DFT results

| compound | space group | system | functional | remark | result |
|---|---|---|---|---|---|
| MgYAuPb | #216 | - | PET-OMat-S (machine-learned potential) | - | incompressibility 66 GPa |
| ordered Sr0.5Ba0.5O | #166 | under an applied pressure of 4 GPa | PET-MAD-S 1.6 (machine-learned potential) | - | single-crystal elastic constant C44 60.48 GPa |
| Mg3CdN2I2 | Cmm2 | +1.6% uniaxial strain along [010] | DFT (PBEsol) | - | E(ε) − E(0) 1.771 meV per atom; axial stress under uniaxial loading (tensile positive) 1.620 GPa |
| ZrN | #194 | - | PBE+rVV10L | doubtful | ⟨vF⟩ 4.624 10⁵ m/s |
| Se | #152 | under +3% shear between [11-20] and [1-100] | PBE+D3(BJ) | - | mean nearest-neighbor separation 2.441 Å; d_min(Se–first shell) 2.439 Å; first-shell Se bond distance (max.) 2.449 Å |
| TiSiO4 | #51 | ε_biax = +2.25% in the (001) plane | vdW-DF-cx | doubtful | hole effective mass mh* harmonically averaged over directions 1.317 m_e |
| SnCdZn4O6 | #146 | - | DFT-LDA | - | calculated direct band gap 1.627 eV |
| Rh3Si2 | #164 | ε_biax = +3% in the (10-10) plane | MACE-MPA-0 (machine-learned potential) | - | volume per atom 14.6 Å³ per atom |